Computed values

## amorphous 1:3:2 indium-gallium-zinc oxide, O atom (bonded to 1 In, 1 Ga and 1 Zn; 3.42 Å from the defect) at an O vacancy holding one H (charge -1; as H on metal; the missing O was bonded to 2 Ga and 1 Zn; nearest metals Ga at 1.5 Å, Ga at 1.7 Å, Zn at 2.3 Å, Ga at 3.2 Å and Ga at 3.3 Å)
r2SCAN meta-GGA results
remark: not checked against measurements; a learned potential made the glass; metals trap two of the electrons, and in HSE06 such forms are almost never as stable as charge +1; without the cell's charged background, about 0.2 eV higher per unit of positive charge; with the core hole its sign may differ
initial-state ΔBE(O 1s) vs. the O mean in the defect-free film: 0.04 eV
initial-state oxygen 1s core-electron binding energy minus that of the same atom without the defect: 0.02 eV

## amorphous 3:2:1 indium-gallium-zinc oxide, O atom (bonded to 3 In and 1 Zn; 3.99 Å from the defect) at an O vacancy (charge 0; the missing O was bonded to 4 In; nearest metals In at 1.7 Å, In at 2.1 Å, In at 2.1 Å, In at 2.3 Å and Ga at 3.3 Å)
r2SCAN meta-GGA results
remark: not checked against measurements; a learned potential made the glass; with the core hole its sign may differ
initial-state ΔBE(O 1s) vs. the O mean in the defect-free film: -0.22 eV
initial-state oxygen 1s core-electron binding energy minus that of the same atom without the defect: 0.03 eV

## amorphous 1:4:1 indium-gallium-zinc oxide, O atom (neighbours Ga at 1.82 Å (which has 4 O), In at 2.17 Å (6 O), Ga at 2.24 Å (5 O); 3.92 Å from the defect) at an O vacancy (charge +2; the missing O was bonded to 2 Ga and 1 Zn; nearest metals Ga at 2.2 Å, Zn at 2.5 Å, Ga at 2.9 Å, Ga at 3.0 Å and Ga at 3.2 Å)
r2SCAN meta-GGA results
remark: not checked against measurements; a learned potential made the glass; includes a lasting rearrangement of the glass; without the cell's charged background, about 0.2 eV higher per unit of positive charge; with the core hole its sign may differ
initial-state ΔBE(O 1s) vs. the O mean in the defect-free film: -0.38 eV
initial-state oxygen 1s core-electron binding energy minus that of the same atom without the defect: -0.99 eV

## a-GaZnO (Ga:Zn = 1:5), O atom (bonded to 3 Zn; to 4 Zn without the defect; 2.69 Å from the defect) at an O vacancy (charge 0; the missing O was bonded to 4 Zn; nearest metals Zn at 1.6 Å, Zn at 1.7 Å, Zn at 1.9 Å, Zn at 2.4 Å and Zn at 3.1 Å)
r2SCAN meta-GGA results
remark: not checked against measurements; a learned potential made the glass; with the core hole its sign may differ
initial-state ΔBE(O 1s) vs. the O mean in the defect-free film: -0.14 eV
initial-state oxygen 1s core-electron binding energy minus that of the same atom without the defect: -0.30 eV

## a-InGaO (In:Ga = 2:1), O atom (bonded to 3 In and 1 Ga; 3.96 Å from the defect) at an O vacancy holding two H (charge 0; as two H on metals; the missing O was bonded to 2 In and 1 Ga; nearest metals Ga at 1.9 Å, In at 2.0 Å, In at 2.1 Å, In at 3.4 Å and In at 3.8 Å)
r2SCAN meta-GGA results
remark: not checked against measurements; a learned potential made the glass; the structure isn't a minimum in HSE06; includes a lasting rearrangement of the glass; with the core hole its sign may differ
initial-state ΔBE(O 1s) vs. the O mean in the defect-free film: -0.01 eV
initial-state oxygen 1s core-electron binding energy minus that of the same atom without the defect: -0.01 eV

## a-InZnO (In:Zn = 1:2), O atom (bonded to 1 In and 3 Zn; 2.90 Å from the defect) at interstitial H (charge -1; as H on metal; nearest metals Zn at 1.8 Å, In at 2.0 Å, In at 2.1 Å, Zn at 2.9 Å and Zn at 2.9 Å)
r2SCAN meta-GGA results
remark: not checked against measurements; a learned potential made the glass; usually not the lowest form at this charge; includes a lasting rearrangement of the glass; without the cell's charged background, about 0.2 eV higher per unit of positive charge; with the core hole its sign may differ
initial-state ΔBE(O 1s) vs. the O mean in the defect-free film: -0.04 eV
initial-state oxygen 1s core-electron binding energy minus that of the same atom without the defect: 0.03 eV

## a-InZnO (In:Zn = 1:1), O atom (bonded to 1 In and 3 Zn; 3.63 Å from the defect) at interstitial H (charge -1; as a hydroxyl; nearest metals Zn at 2.5 Å, Zn at 2.6 Å, Zn at 2.7 Å, In at 2.9 Å and Zn at 3.2 Å)
r2SCAN meta-GGA results
remark: not checked against measurements; a learned potential made the glass; it may ionize in a larger cell; metals trap two of the electrons, and in HSE06 such forms are almost never as stable as charge +1; without the cell's charged background, about 0.2 eV higher per unit of positive charge; with the core hole its sign may differ
initial-state ΔBE(O 1s) vs. the O mean in the defect-free film: -0.05 eV
initial-state oxygen 1s core-electron binding energy minus that of the same atom without the defect: -0.12 eV

## low-density non-crystalline InGaZnO<sub>4</sub> (mass density 5.24 g/cm³), O atom (bonded to 2 Ga and 1 Zn; 3.43 Å from the defect) at an O vacancy (charge +2; the missing O was bonded to 1 In and 2 Ga; nearest metals Ga at 2.0 Å, In at 2.6 Å, Zn at 2.8 Å, Ga at 2.8 Å and Ga at 3.2 Å)
r2SCAN meta-GGA results
remark: not checked against measurements; a learned potential made the glass; includes a lasting rearrangement of the glass; without the cell's charged background, about 0.2 eV higher per unit of positive charge; with the core hole its sign may differ
initial-state ΔBE(O 1s) vs. the O mean in the defect-free film: -0.47 eV
initial-state oxygen 1s core-electron binding energy minus that of the same atom without the defect: 0.08 eV

## a-GaZnO (Ga:Zn = 2:1), O atom (neighbours Ga at 1.84 Å (which has 4 O), Ga at 1.89 Å (3 O), Zn at 2.05 Å (4 O); 2.44 Å from the defect) at an O vacancy (charge 0; the missing O was bonded to 2 Ga and 1 Zn; nearest metals Ga at 1.4 Å, Ga at 1.7 Å, Zn at 2.1 Å, Ga at 3.5 Å and Ga at 3.8 Å)
r2SCAN meta-GGA results
remark: not checked against measurements; a learned potential made the glass; with the core hole its sign may differ
initial-state ΔBE(O 1s) vs. the O mean in the defect-free film: -0.10 eV
initial-state oxygen 1s core-electron binding energy minus that of the same atom without the defect: 0.38 eV

## a-GaZnO (Ga:Zn = 1:1), O atom (bonded to 2 Ga and 2 Zn; 3.12 Å from the defect) (the higher in shift of 2 such) at an O vacancy holding two H (charge 0; as two H on metals; the missing O was bonded to 2 Ga and 1 Zn; nearest metals Ga at 1.8 Å, Ga at 1.9 Å, Zn at 2.4 Å, Zn at 2.6 Å and Ga at 3.4 Å)
r2SCAN meta-GGA results
remark: not checked against measurements; a learned potential made the glass; includes a lasting rearrangement of the glass; with the core hole its sign may differ
initial-state ΔBE(O 1s) vs. the O mean in the defect-free film: 0.58 eV
initial-state oxygen 1s core-electron binding energy minus that of the same atom without the defect: -0.02 eV

## amorphous 2:1:3 indium-gallium-zinc oxide, O atom (neighbours Zn at 1.98 Å (which has 4 O), Ga at 2.00 Å (5 O), Zn at 2.05 Å (4 O), In at 2.28 Å (6 O)), defect-free, melt-quenched sample 6
r2SCAN meta-GGA results
remark: not checked against measurements; a learned potential made the glass
initial-state ΔBE(O 1s) vs. the O mean in the defect-free film: 0.46 eV

## a-InGaO (In:Ga = 1:2), O atom (bonded to 1 In and 2 Ga; 3.68 Å from the defect) at interstitial H (charge -1; as a hydroxyl; nearest metals Ga at 2.3 Å, Ga at 2.5 Å, In at 2.5 Å, Ga at 2.9 Å and In at 3.0 Å)
r2SCAN meta-GGA results
remark: not checked against measurements; a learned potential made the glass; metals trap two of the electrons, and in HSE06 such forms are almost never as stable as charge +1; includes a lasting rearrangement of the glass; without the cell's charged background, about 0.2 eV higher per unit of positive charge; with the core hole its sign may differ
initial-state ΔBE(O 1s) vs. the O mean in the defect-free film: -0.24 eV
initial-state oxygen 1s core-electron binding energy minus that of the same atom without the defect: -0.22 eV